Computed values

formula	space group	method	G-modulus [GPa]	Young modulus [GPa]
InMg₃N	Pm-3m, no. 221	r2SCAN meta-GGA	50	124